First-principles data

Compound  System  Functional  Remark  Log10 of the binding constant at 25 °C
displacement of one H2O from aqueous [V(H2O)6]³⁺ by SO4²⁻ to form [V(SO4)(H2O)5]⁺  ligand, in any protonation state: sulfate  r2SCAN-D4/SMD//B3LYP-D4 with 12 explicit outer waters  the same calculation in ωB97M-V/SMD missed its lab check; the method's mean absolute error on like measurements is 2.9 log units  6.9
aqueous equilibrium [Ag(H2O)4]⁺ + C10H12N2O8⁴⁻ ⇌ [Ag(C10H12N2O8)(H2O)]³⁻ + 3 H2O  ligand, in any protonation state: ethylenediaminetetraacetate  PBE0-D3(BJ)/SMD//B3LYP-D4 with 12 explicit outer waters  the same calculation in ωB97M-V/SMD missed its lab check; the method's mean absolute error on like measurements is 3.3 log units  17.0
the aqueous equilibrium [CuI(H2O)3] + I⁻ ⇌ [CuI2(H2O)]⁻ + 2 H2O  -  DLPNO-CCSD(T)/CBS//B3LYP-D4 plus ωB97M-V/SMD solvation with no outer waters  the same calculation in ωB97M-V/SMD missed its lab check; the method's mean absolute error on like measurements is 9.5 log units  9.9
the aqueous equilibrium [Co(NH2OH)2(H2O)4]²⁺ + NH2OH ⇌ [Co(NH2OH)3(H2O)3]²⁺ + H2O  ligand, in any protonation state: hydroxylamine  ωB97M-V/C-PCM//B3LYP-D4 with no outer waters  the same calculation in ωB97M-V/SMD missed its lab check  2.1
complexation equilibrium [Ge(H2O)4]²⁺ + H2PO4⁻ ⇌ [Ge(H2PO4)(H2O)2]⁺ + 2 H2O in water  ligand, in any protonation state: phosphate  r2SCAN-D4/SMD//B3LYP-D4 with 12 explicit outer waters  the same calculation in ωB97M-V/SMD missed its lab check; the method's mean absolute error on like measurements is 2.9 log units  4.1
the aqueous equilibrium [Pb(C2H3N3)(H2O)5]²⁺ + C2H3N3 ⇌ [Pb(C2H3N3)2(H2O)3]²⁺ + 2 H2O  ligand, in any protonation state: 1,2,4-triazole  r2SCAN-D4/SMD//B3LYP-D4 with no outer waters  the same calculation in ωB97M-V/SMD missed its lab check; the method's mean absolute error on like measurements is 10.1 log units  -0.6